Relaxed structures from a DFT study of these cases:
- an S vacancy with added 2 H near the interface of amorphous HfO2 on monolayer MoS2
- an S vacancy near the interface of amorphous HfO2 on monolayer MoS2

They can include metastable forms and reference structures, such as a clean host or a free molecule. Learned potentials proposed many of the starting structures, and made any amorphous part.

A periodic cell (H10Hf46Mo16O96S31, charge +2), relaxed in r2SCAN+rVV10:
199
Lattice="12.6898 0 0 0 10.9897 0 0 0 19.6023" pbc="T T T"
S 4.385 1.482 1.407
S 2.801 9.751 1.441
S 1.212 1.453 1.471
S 7.548 1.458 1.472
S 10.733 1.482 1.547
S 2.813 4.226 1.47
S 5.954 4.216 1.453
S 9.162 4.208 1.521
S 12.316 4.216 1.498
S 1.22 6.978 1.478
S 4.372 6.993 1.492
S 7.559 6.982 1.493
S 10.732 6.959 1.487
S 12.324 9.731 1.476
S 5.986 9.76 1.491
S 9.144 9.753 1.52
Mo 2.853 0.588 2.975
Mo 5.915 0.602 3.001
Mo 1.241 3.301 3.031
Mo 4.388 3.257 2.977
Mo 7.532 3.295 3.027
Mo 2.811 6.057 3.04
Mo 5.959 6.055 3.026
Mo 12.335 6.058 3.045
Mo 1.233 8.815 3.026
Mo 4.388 8.846 3.025
Mo 10.748 8.797 3.032
Mo 12.324 0.541 3.07
Mo 9.123 0.573 3.081
Mo 10.745 3.312 3.095
Mo 9.135 6.056 3.054
Mo 7.539 8.815 3.053
S 1.283 1.467 4.545
S 7.457 1.494 4.604
S 2.856 4.171 4.577
S 5.931 4.178 4.555
S 9.113 4.223 4.614
S 12.359 4.237 4.612
S 1.244 6.979 4.597
S 4.393 6.999 4.581
S 7.53 6.971 4.604
S 10.731 6.966 4.588
S 9.142 9.69 4.574
S 12.341 9.682 4.583
S 2.841 9.791 4.574
S 5.924 9.794 4.595
S 10.723 1.466 4.654
H 2.315 1.862 6.268
H 9.075 10.155 6.66
H 11.377 7.396 6.885
H 9.091 3.327 7.142
O 2.671 2.052 7.157
H 4.786 2.78 7.219
O 12.028 10.669 7.275
O 12.245 2.556 7.423
O 12.217 7.482 7.357
O 9.268 10.772 7.377
H 6.442 5.32 7.494
O 3.488 6.765 7.505
Hf 10.856 1.191 7.561
O 5.289 3.538 7.572
O 1.729 4.796 7.679
O 9.062 2.766 7.938
O 4.334 9.757 7.874
O 5.986 6.012 7.988
O 1.95 9.772 8.028
Hf 3.766 4.95 8.22
O 5.235 1.026 8.265
Hf 3.172 0.427 8.397
O 11.098 4.962 8.388
O 7.586 8.912 8.448
Hf 12.681 9.259 8.434
Hf 1.166 2.937 8.482
Hf 0.158 5.843 8.577
Hf 6.762 2.434 8.739
Hf 3.257 8.22 8.726
Hf 6.017 10.13 8.894
O 1.302 7.526 9.117
O 7.561 0.612 9.239
O 1.248 1.127 9.298
Hf 7.168 7.013 9.328
O 10.551 0.666 9.447
O 9.071 6.373 9.372
O 10.744 8.793 9.39
Hf 9.152 10.016 9.387
O 3.131 3.259 9.466
O 7.47 4.316 9.502
Hf 9.647 4.357 9.608
O 5.324 8.095 9.633
O 0.702 4.234 9.985
O 3.678 5.674 10.07
O 3.274 0.096 10.341
O 12.206 6.512 10.444
O 0.47 9.707 10.375
O 5.988 2.468 10.533
O 11.173 3.178 10.588
O 8.445 8.492 10.82
O 5.878 10.539 10.825
O 8.591 2.603 10.948
Hf 10.22 7.316 10.929
O 3.09 8.249 10.869
O 6.559 6.213 11.113
Hf 1.22 0.484 11.219
Hf 0.875 7.914 11.221
Hf 10.366 1.536 11.313
O 8.92 10.887 11.302
Hf 2.895 4.013 11.372
O 10.255 5.314 11.364
Hf 4.638 6.898 11.403
Hf 7.16 1.029 11.499
Hf 6.852 4.134 11.549
Hf 12.211 4.681 11.686
Hf 4.111 10.124 11.909
O 1.846 2.307 12.039
O 1.543 5.492 11.959
O 11.633 8.243 12.105
O 12.106 0.75 12.198
O 4.863 4.396 12.151
O 5.342 8.557 12.49
O 2.133 10.248 12.51
Hf 8.291 9.27 12.764
O 6.867 2.453 13.03
O 8.213 4.661 13.011
O 9.304 7.374 12.973
O 4.623 0.588 13.061
O 1.488 7.895 13.074
O 3.773 6.601 13.228
O 7.228 10.888 13.245
O 9.832 1.678 13.275
O 12.354 3.552 13.358
O 9.989 9.81 13.519
O 2.829 4.023 13.628
O 12.202 6.119 13.607
Hf 1.824 6.076 14.014
Hf 11.214 0.348 14.146
Hf 1.38 2.589 14.139
Hf 11.084 7.936 14.067
O 6.048 5.956 14.18
Hf 8.577 3.016 14.285
Hf 8.093 6.272 14.391
Hf 5.109 7.786 14.381
O 7.251 8.308 14.415
Hf 1.642 9.454 14.412
Hf 5.942 0.871 14.498
Hf 4.664 4.479 14.462
O 12.287 9.582 14.547
O 1.758 0.544 14.665
O 3.606 9.107 14.833
O 4.829 2.505 15.124
O 10.033 6.165 15.124
Hf 11.603 4.774 15.172
O 12.49 1.757 15.341
O 0.974 4.552 15.302
O 10.229 3.264 15.448
O 1.432 7.526 15.402
O 7.574 1.787 15.535
O 7.848 4.522 15.502
O 3.436 5.751 15.514
O 5.755 10.248 15.657
O 10.226 0.533 15.812
O 9.968 8.706 15.878
O 2.314 2.602 16.095
O 12.031 6.569 16.372
O 5.284 7.772 16.397
O 7.897 6.917 16.477
O 5.332 4.502 16.593
Hf 7.145 8.883 16.624
O 1.681 9.676 16.646
Hf 1.325 0.723 16.716
Hf 3.936 9.508 16.861
Hf 11.274 2.089 17.037
Hf 4.277 2.462 17.097
O 11.876 4.096 17.15
Hf 10.213 7.105 17.106
O 8.13 10.528 17.159
O 3.386 0.528 17.289
Hf 1.273 3.992 17.283
Hf 7.243 5.065 17.33
Hf 0.863 7.728 17.263
O 12.12 0.121 17.406
Hf 10.308 10.181 17.36
Hf 7.801 1.554 17.509
Hf 3.846 5.987 17.468
O 3.1 7.915 17.814
O 5.848 1.544 17.885
O 1.657 5.922 17.864
O 11.642 8.453 17.942
O 0.589 2.222 18.002
O 3.294 3.993 18.058
O 5.697 9.456 18.141
O 9.798 1.272 18.193
O 7.864 3.432 18.151
O 9.216 5.649 18.221
O 8.981 8.502 18.247
O 5.719 6.079 18.523
H 5.881 10.343 18.491
H 9.595 4.865 18.634
H 5.893 6.876 19.037
H 8.853 8.313 19.182

A periodic cell (H10Hf46Mo16O96S31, charge +3, net moment 1 μB), relaxed in r2SCAN+rVV10:
199
Lattice="12.6898 0 0 0 10.9897 0 0 0 19.6023" pbc="T T T"
S 4.31 1.48 1.4
S 5.877 4.219 1.44
S 2.723 9.75 1.433
S 1.136 1.451 1.459
S 7.473 1.46 1.466
S 10.651 1.483 1.543
S 2.734 4.226 1.456
S 9.079 4.213 1.515
S 12.238 4.216 1.491
S 1.143 6.976 1.475
S 4.299 6.99 1.481
S 7.484 6.985 1.492
S 10.655 6.962 1.484
S 12.244 9.728 1.47
S 5.909 9.759 1.483
S 9.063 9.755 1.517
Mo 2.771 0.587 2.968
Mo 5.842 0.599 2.995
Mo 1.163 3.298 3.019
Mo 4.308 3.262 2.965
Mo 7.451 3.297 3.018
Mo 2.733 6.055 3.031
Mo 5.883 6.056 3.017
Mo 9.06 6.057 3.047
Mo 12.254 6.056 3.037
Mo 1.153 8.813 3.02
Mo 4.309 8.844 3.015
Mo 7.46 8.817 3.049
Mo 10.666 8.8 3.028
Mo 12.245 0.544 3.057
Mo 9.047 0.577 3.076
Mo 10.664 3.315 3.083
S 1.203 1.467 4.535
S 5.849 4.179 4.54
S 7.383 1.496 4.593
S 10.652 1.472 4.641
S 2.776 4.166 4.558
S 9.035 4.223 4.605
S 12.28 4.233 4.602
S 1.165 6.975 4.58
S 4.316 6.996 4.568
S 7.454 6.971 4.593
S 10.654 6.966 4.583
S 9.062 9.697 4.568
S 12.259 9.69 4.569
S 2.764 9.791 4.558
S 5.845 9.794 4.583
H 2.318 1.84 6.261
H 9.089 10.146 6.68
H 11.326 7.394 6.974
O 2.688 2.048 7.135
H 4.809 2.772 7.243
H 9.13 3.331 7.155
O 12.04 10.662 7.248
O 12.211 7.484 7.35
O 12.271 2.549 7.394
O 9.29 10.779 7.379
O 3.517 6.768 7.506
Hf 10.879 1.19 7.582
O 5.313 3.54 7.572
H 6.484 5.288 7.568
O 1.755 4.802 7.67
O 9.095 2.756 7.939
O 4.354 9.769 7.867
O 6.012 6.009 8
O 1.967 9.785 8.015
Hf 3.793 4.952 8.231
O 5.258 1.033 8.268
Hf 3.192 0.438 8.402
O 11.114 4.967 8.379
O 7.608 8.918 8.448
Hf 0.007 9.262 8.429
Hf 1.185 2.943 8.473
Hf 0.178 5.844 8.58
Hf 6.788 2.433 8.749
Hf 3.273 8.234 8.717
Hf 6.036 10.134 8.899
O 1.316 7.539 9.099
O 7.585 0.611 9.245
O 1.262 1.133 9.292
Hf 7.194 7.022 9.339
O 9.092 6.374 9.377
O 10.764 8.789 9.386
Hf 9.172 10.014 9.397
O 10.59 0.654 9.459
O 3.146 3.252 9.457
O 7.498 4.311 9.502
Hf 9.674 4.358 9.612
O 5.344 8.105 9.629
O 0.704 4.238 9.962
O 3.709 5.658 10.083
O 3.291 0.1 10.343
O 12.236 6.516 10.449
O 0.485 9.715 10.367
O 6.012 2.468 10.54
O 11.195 3.173 10.588
O 8.467 8.491 10.822
O 5.896 10.544 10.829
Hf 10.246 7.314 10.934
O 3.105 8.253 10.854
O 8.614 2.601 10.955
O 6.574 6.212 11.115
Hf 1.237 0.489 11.216
Hf 0.895 7.928 11.216
Hf 10.39 1.535 11.325
O 8.946 10.885 11.309
Hf 2.942 3.999 11.384
O 10.284 5.313 11.364
Hf 4.656 6.917 11.393
Hf 7.184 1.028 11.507
Hf 6.881 4.133 11.556
Hf 12.241 4.676 11.686
Hf 4.131 10.136 11.917
O 1.869 2.305 12.04
O 1.574 5.461 11.958
O 11.656 8.25 12.108
O 12.13 0.749 12.21
O 4.897 4.365 12.172
O 5.355 8.563 12.495
O 2.148 10.245 12.505
Hf 8.319 9.268 12.769
O 6.897 2.449 13.04
O 8.242 4.66 13.018
O 9.331 7.372 12.976
O 4.643 0.601 13.065
O 1.512 7.888 13.067
O 3.798 6.593 13.215
O 7.248 10.882 13.248
O 9.857 1.675 13.286
O 12.376 3.546 13.362
O 10.014 9.808 13.532
O 2.859 4.012 13.637
O 12.227 6.114 13.598
Hf 1.854 6.068 14.007
Hf 1.405 2.584 14.141
Hf 11.115 7.931 14.069
Hf 11.239 0.343 14.155
O 6.074 5.948 14.186
Hf 8.604 3.015 14.293
Hf 8.117 6.27 14.394
Hf 5.128 7.773 14.379
O 7.272 8.306 14.415
Hf 1.669 9.449 14.408
Hf 5.969 0.874 14.5
Hf 4.694 4.466 14.462
O 12.314 9.577 14.558
O 1.784 0.541 14.668
O 3.638 9.112 14.83
O 4.859 2.502 15.14
O 10.056 6.16 15.126
Hf 11.63 4.772 15.165
O 1.001 4.551 15.302
O 12.518 1.754 15.352
O 1.476 7.522 15.397
O 7.6 1.786 15.544
O 10.257 3.262 15.457
O 7.875 4.521 15.514
O 3.471 5.752 15.508
O 5.785 10.261 15.674
O 10.252 0.534 15.826
O 9.986 8.709 15.889
O 2.341 2.599 16.103
O 12.058 6.586 16.346
O 5.312 7.776 16.395
O 7.922 6.92 16.484
O 5.357 4.5 16.612
Hf 7.176 8.889 16.613
O 1.71 9.674 16.645
Hf 1.351 0.721 16.72
Hf 3.964 9.508 16.859
Hf 11.301 2.093 17.041
Hf 4.302 2.458 17.109
Hf 10.24 7.099 17.103
O 11.902 4.105 17.152
O 8.159 10.529 17.187
O 3.411 0.526 17.303
Hf 1.298 3.993 17.282
Hf 7.261 5.07 17.334
Hf 0.893 7.729 17.252
O 12.147 0.122 17.424
Hf 10.336 10.178 17.366
Hf 7.825 1.558 17.513
Hf 3.871 5.986 17.463
O 3.132 7.916 17.82
O 5.874 1.544 17.909
O 1.681 5.924 17.867
O 0.614 2.227 18.011
O 11.675 8.443 17.951
O 3.319 3.994 18.072
O 5.731 9.447 18.148
O 9.824 1.285 18.211
O 7.877 3.438 18.171
O 9.245 5.65 18.235
O 9.02 8.495 18.261
O 5.739 6.113 18.536
H 5.92 10.342 18.475
H 9.63 4.839 18.589
H 5.904 6.984 18.92
H 8.893 8.269 19.187

A periodic cell (H10Hf46Mo16O96S31, charge +1, net moment 1 μB), relaxed in r2SCAN+rVV10:
199
Lattice="12.6898 0 0 0 10.9897 0 0 0 19.6023" pbc="T T T"
S 4.386 1.472 1.409
S 1.208 1.445 1.499
S 7.555 1.454 1.48
S 2.76 4.228 1.454
S 5.974 4.2 1.451
S 9.155 4.194 1.539
S 12.295 4.208 1.515
S 1.198 6.979 1.484
S 4.357 6.971 1.486
S 7.562 6.961 1.496
S 10.721 6.952 1.503
S 2.795 9.744 1.455
S 5.983 9.707 1.479
S 9.14 9.739 1.533
S 12.316 9.73 1.497
S 10.731 1.475 1.57
Mo 4.337 3.285 2.943
Mo 5.908 0.525 2.982
Mo 2.873 0.579 2.997
Mo 1.219 3.301 3.046
Mo 7.527 3.282 3.044
Mo 2.789 6.044 3.034
Mo 5.952 6.036 3.018
Mo 1.227 8.81 3.037
Mo 4.381 8.816 3.024
Mo 10.74 8.788 3.048
Mo 12.321 0.535 3.091
Mo 9.115 0.56 3.09
Mo 10.733 3.306 3.116
Mo 9.128 6.04 3.069
Mo 12.322 6.053 3.058
Mo 7.529 8.788 3.057
S 5.897 4.164 4.545
S 1.292 1.462 4.562
S 7.429 1.458 4.602
S 2.838 4.171 4.586
S 9.099 4.21 4.635
S 12.346 4.235 4.629
S 7.513 6.949 4.61
S 1.239 6.972 4.602
S 4.381 6.969 4.57
S 10.721 6.959 4.605
S 9.124 9.677 4.581
S 12.338 9.673 4.598
S 2.85 9.774 4.587
S 5.911 9.753 4.608
S 10.71 1.455 4.676
H 2.321 1.873 6.265
H 9.055 10.167 6.641
H 11.44 7.404 6.813
H 9.068 3.326 7.129
O 2.666 2.053 7.163
H 4.798 2.795 7.186
O 12.046 10.685 7.296
O 12.234 2.568 7.449
H 6.422 5.373 7.407
O 12.235 7.487 7.36
O 9.278 10.755 7.376
Hf 10.851 1.194 7.533
O 3.484 6.767 7.505
O 5.294 3.541 7.572
O 1.726 4.797 7.688
O 9.048 2.779 7.936
O 4.338 9.755 7.88
O 5.986 6.02 7.976
O 1.957 9.768 8.04
Hf 3.764 4.951 8.207
O 5.238 1.026 8.265
Hf 3.177 0.427 8.39
O 11.106 4.964 8.398
Hf -0.001 9.262 8.435
Hf 1.167 2.936 8.481
O 7.589 8.908 8.45
Hf 0.162 5.848 8.572
Hf 6.764 2.441 8.728
Hf 3.264 8.216 8.732
Hf 6.023 10.132 8.888
O 1.309 7.523 9.129
O 7.562 0.616 9.232
O 1.256 1.129 9.302
Hf 7.167 7.008 9.318
O 10.537 0.68 9.432
O 9.074 6.376 9.37
O 10.751 8.799 9.395
Hf 9.156 10.02 9.378
O 3.139 3.267 9.466
O 7.468 4.326 9.505
Hf 9.646 4.359 9.604
O 5.328 8.092 9.636
O 0.724 4.232 10.003
O 3.678 5.687 10.057
O 3.28 0.098 10.338
O 12.206 6.513 10.441
O 0.479 9.706 10.38
O 5.993 2.474 10.527
O 11.177 3.186 10.587
O 8.452 8.497 10.82
O 5.884 10.541 10.821
O 8.596 2.609 10.94
Hf 10.221 7.321 10.925
O 3.097 8.251 10.879
O 6.568 6.22 11.111
Hf 1.228 0.486 11.219
Hf 0.88 7.909 11.224
Hf 10.37 1.539 11.299
O 8.921 10.892 11.296
Hf 2.879 4.027 11.358
O 10.254 5.318 11.364
Hf 4.643 6.889 11.408
Hf 7.163 1.034 11.491
Hf 6.85 4.14 11.544
Hf 12.21 4.688 11.683
Hf 4.116 10.121 11.901
O 1.851 2.311 12.039
O 1.542 5.519 11.958
O 4.858 4.422 12.135
O 11.637 8.244 12.103
O 12.109 0.756 12.187
O 5.352 8.558 12.485
O 2.143 10.255 12.513
Hf 8.293 9.276 12.759
O 6.868 2.459 13.023
O 8.213 4.667 13.006
O 9.308 7.379 12.971
O 4.63 0.584 13.057
O 1.491 7.906 13.079
O 3.777 6.612 13.239
O 7.234 10.897 13.24
O 9.835 1.687 13.265
O 12.362 3.563 13.354
O 9.991 9.818 13.51
O 2.828 4.038 13.621
O 12.206 6.13 13.616
Hf 1.825 6.087 14.019
Hf 11.216 0.359 14.138
Hf 1.385 2.599 14.137
Hf 11.085 7.945 14.066
O 6.052 5.969 14.174
Hf 8.578 3.02 14.282
Hf 8.098 6.278 14.389
Hf 5.119 7.803 14.382
O 7.26 8.313 14.414
Hf 1.643 9.462 14.413
Hf 5.945 0.875 14.496
Hf 4.662 4.498 14.463
O 12.29 9.594 14.535
O 1.761 0.553 14.66
O 3.604 9.106 14.833
O 4.829 2.513 15.111
O 10.039 6.173 15.124
Hf 11.605 4.781 15.178
O 12.492 1.765 15.331
O 0.976 4.559 15.304
O 10.233 3.27 15.44
O 1.417 7.535 15.406
O 7.579 1.791 15.532
O 7.852 4.529 15.493
O 3.43 5.757 15.52
O 5.755 10.24 15.637
O 10.23 0.539 15.801
O 9.985 8.707 15.869
O 2.316 2.611 16.089
O 12.033 6.559 16.397
O 5.284 7.774 16.397
O 7.905 6.921 16.473
O 5.337 4.512 16.575
Hf 7.143 8.882 16.634
O 1.681 9.684 16.644
Hf 1.33 0.731 16.712
Hf 3.936 9.513 16.861
Hf 11.278 2.09 17.033
Hf 4.281 2.471 17.087
O 11.88 4.092 17.148
Hf 10.217 7.113 17.113
O 8.134 10.532 17.129
O 3.392 0.536 17.271
Hf 1.278 3.997 17.286
Hf 7.254 5.067 17.33
Hf 0.866 7.733 17.274
O 12.126 0.125 17.389
Hf 10.312 10.188 17.355
Hf 7.805 1.552 17.512
Hf 3.851 5.995 17.476
O 3.097 7.921 17.804
O 5.851 1.55 17.862
O 1.664 5.927 17.863
O 11.643 8.465 17.937
O 0.593 2.223 17.991
O 3.3 3.999 18.045
O 7.888 3.431 18.124
O 5.693 9.477 18.127
O 9.806 1.26 18.182
O 9.216 5.655 18.217
O 8.979 8.516 18.238
O 5.728 6.057 18.509
H 5.87 10.353 18.505
H 9.587 4.896 18.684
H 5.897 6.731 19.178
H 8.857 8.371 19.183

A periodic cell (H10Hf46Mo16O96S31, net moment 2 μB), relaxed in r2SCAN+rVV10:
199
Lattice="12.6898 0 0 0 10.9897 0 0 0 19.6023" pbc="T T T"
S 4.459 1.537 1.429
S 2.885 9.765 1.443
S 1.263 1.538 1.49
S 7.647 1.534 1.474
S 2.856 4.282 1.49
S 6.066 4.267 1.473
S 9.247 4.267 1.543
S 12.386 4.276 1.524
S 1.29 7.025 1.491
S 4.444 7.032 1.508
S 7.639 7.028 1.498
S 10.807 7.016 1.5
S 6.052 9.786 1.499
S 9.222 9.812 1.518
S 12.404 9.796 1.487
S 10.81 1.553 1.565
Mo 2.896 0.616 2.96
Mo 6.028 0.642 2.99
Mo 4.463 3.344 2.976
Mo 6.044 6.101 3.036
Mo 1.31 8.863 3.029
Mo 4.461 8.874 3.04
Mo 10.824 8.859 3.034
Mo 9.199 0.636 3.084
Mo 12.395 0.606 3.082
Mo 1.297 3.371 3.066
Mo 7.629 3.356 3.054
Mo 10.819 3.379 3.122
Mo 2.879 6.101 3.054
Mo 9.214 6.114 3.071
Mo 12.404 6.118 3.063
Mo 7.615 8.861 3.05
S 1.364 1.516 4.557
S 7.533 1.544 4.626
S 2.94 4.224 4.61
S 6.013 4.232 4.58
S 9.194 4.288 4.642
S 12.426 4.307 4.642
S 1.319 7.037 4.609
S 4.471 7.032 4.587
S 7.604 7.028 4.615
S 10.803 7.039 4.599
S 9.211 9.748 4.565
S 12.423 9.74 4.582
S 2.916 9.839 4.586
S 6.004 9.842 4.603
S 10.786 1.519 4.677
H 2.299 1.861 6.268
H 9.043 10.158 6.622
H 11.491 7.392 6.732
H 4.782 2.788 7.132
H 9.029 3.306 7.12
O 2.639 2.032 7.177
H 6.376 5.422 7.296
O 12.02 10.672 7.314
O 12.23 7.469 7.36
O 9.25 10.732 7.376
Hf 10.82 1.181 7.512
O 12.198 2.558 7.478
O 3.456 6.741 7.497
O 5.266 3.517 7.561
O 1.694 4.772 7.692
O 9.014 2.769 7.935
O 4.314 9.725 7.885
O 5.971 6.006 7.95
O 1.933 9.737 8.047
Hf 3.731 4.923 8.183
O 5.211 0.999 8.265
Hf 3.153 0.398 8.382
O 11.081 4.943 8.407
Hf 12.667 9.24 8.434
Hf 1.144 2.908 8.485
O 7.565 8.883 8.454
Hf 0.134 5.829 8.564
Hf 6.732 2.423 8.715
Hf 3.242 8.183 8.732
Hf 6 10.109 8.881
O 1.289 7.491 9.139
O 7.534 0.598 9.228
O 1.233 1.103 9.305
Hf 7.137 6.978 9.302
O 10.497 0.673 9.422
O 9.047 6.355 9.368
O 10.727 8.782 9.398
Hf 9.133 10.003 9.371
O 3.117 3.25 9.469
O 7.437 4.307 9.507
Hf 9.616 4.338 9.602
O 5.303 8.063 9.635
O 0.714 4.207 10.019
O 3.652 5.674 10.037
O 3.257 0.076 10.335
O 12.174 6.491 10.435
O 0.457 9.679 10.384
O 5.967 2.452 10.521
O 11.151 3.17 10.589
O 8.43 8.48 10.821
O 5.862 10.517 10.816
O 8.569 2.591 10.941
Hf 10.192 7.303 10.923
O 3.074 8.227 10.883
O 6.545 6.198 11.103
Hf 1.205 0.461 11.219
Hf 0.855 7.878 11.226
Hf 10.343 1.519 11.293
Hf 2.834 4.016 11.344
O 8.893 10.875 11.294
O 10.224 5.3 11.366
Hf 4.618 6.856 11.404
Hf 7.136 1.015 11.486
Hf 6.82 4.119 11.54
Hf 12.179 4.673 11.68
Hf 4.092 10.093 11.893
O 1.825 2.29 12.038
O 1.51 5.521 11.955
O 4.823 4.415 12.119
O 11.611 8.218 12.103
O 12.082 0.736 12.181
O 5.329 8.531 12.478
O 2.124 10.237 12.515
Hf 8.263 9.255 12.758
O 6.836 2.439 13.02
O 8.183 4.645 13.003
O 9.28 7.359 12.972
O 4.609 0.549 13.059
O 1.465 7.893 13.082
O 3.747 6.594 13.238
O 7.208 10.878 13.241
O 9.807 1.667 13.261
O 12.337 3.548 13.35
O 9.964 9.797 13.506
O 2.794 4.025 13.613
O 12.179 6.113 13.618
Hf 1.794 6.072 14.021
Hf 11.187 0.34 14.137
Hf 1.356 2.582 14.134
Hf 11.055 7.927 14.068
O 6.023 5.947 14.162
Hf 8.546 2.998 14.283
Hf 8.069 6.257 14.387
Hf 5.09 7.783 14.377
O 7.231 8.292 14.411
Hf 1.619 9.445 14.416
Hf 5.918 0.852 14.501
Hf 4.63 4.481 14.459
O 12.263 9.576 14.53
O 1.731 0.536 14.657
O 3.58 9.09 14.837
O 4.795 2.493 15.1
O 10.011 6.153 15.123
Hf 11.575 4.764 15.18
O 12.46 1.749 15.322
O 0.946 4.543 15.304
O 10.204 3.251 15.433
O 1.387 7.519 15.408
O 7.552 1.768 15.535
O 7.819 4.509 15.488
O 3.4 5.738 15.517
O 5.727 10.224 15.655
O 10.201 0.517 15.797
O 9.955 8.686 15.867
O 2.282 2.594 16.083
O 12.004 6.541 16.398
O 5.257 7.748 16.385
O 7.878 6.895 16.467
O 5.308 4.494 16.562
Hf 7.118 8.852 16.646
O 1.657 9.667 16.643
Hf 1.303 0.714 16.709
Hf 3.917 9.497 16.868
Hf 11.247 2.069 17.032
Hf 4.25 2.458 17.083
O 11.847 4.073 17.143
Hf 10.189 7.096 17.116
O 8.107 10.508 17.12
O 3.366 0.519 17.262
Hf 1.246 3.979 17.288
Hf 7.23 5.044 17.333
Hf 0.84 7.717 17.279
O 12.099 0.104 17.375
Hf 10.283 10.171 17.363
Hf 7.771 1.523 17.523
Hf 3.823 5.976 17.476
O 5.821 1.557 17.848
O 3.067 7.899 17.79
O 1.631 5.91 17.856
O 11.612 8.451 17.931
O 0.557 2.203 17.98
O 3.266 3.985 18.034
O 7.889 3.408 18.099
O 5.671 9.384 18.139
O 9.783 1.225 18.177
O 9.182 5.645 18.216
O 8.944 8.498 18.237
O 5.699 6.026 18.499
H 9.542 4.916 18.738
H 5.86 10.155 18.693
H 5.842 6.631 19.238
H 8.813 8.335 19.18
